Computed values

gaseous Cr(CO)6, name: hexacarbonylchromium by B2GP-PLYP-D3(BJ)//ωB97X-D3(BJ) (remark: this method's mean absolute error is over its lab check's limit; spin-contaminated) → adiabatic electron affinity EA_ad 0.13 eV